Computed values

* otherwise H-covered Si(001)-2×1, with its top layer of Ge, reaction Cl* + H* → HCl(g) (recombinative desorption) at the two atoms of one dimer (Ge-Cl and Ge-H), 2.36 nm² cell: r²SCAN+rVV10 zero-point energy correction to the reaction energy to the separated products -0.06 eV
* Si(100)-(2×1) slab fully H-capped at the dimers, one H per dimer atom, etch step (*Si)2(*SiH)GeH + F2(g) → (*Si)2GeHF + *SiHF (F2 breaking the Ge-Si dimer bond; Ge in place of the reacting Si atom), 1.18 nm² cell: r²SCAN+rVV10 ZPVE correction to ΔE_rxn (product relative to separated reactants) 0.08 eV
* bare a-HfO2, reaction MoO2Cl2 → MoO2Cl* + Cl* (dissociative adsorption), 1.19 nm² cell: r²SCAN+rVV10 (remark: one patch of a glass that a learned potential made) zero-point correction to the reaction energy (from the separated reactants to the product) 0.05 eV